Computed values

Pd2CuNiIn4Bi2 (space group P3m1), 1 + 1 superlattice | MACE-MPA-0 (machine-learned potential) | bulk modulus B0 69 GPa
orthorhombic BaMg2Co (space group Cmcm, orthorhombic) | r2SCAN | D(E) averaged from about 0.4 eV below to about 0.4 eV above EF 0.566 states/eV per atom | spin polarization P close to the Fermi level -7.68 % | max. atomic spin moment ms 1.638 Bohr magnetons
cubic MnCo2 (space group Fd-3m, cubic) | PBEsol | formation energy per atom 0.15 eV/atom
tetragonal GeS2 (space group P42/nmc, tetragonal) | evGW0@r2SCAN | calculated electronic band gap 2.94 eV; vs experiment: GeS2 (phase not stated): band gap 3.4 eV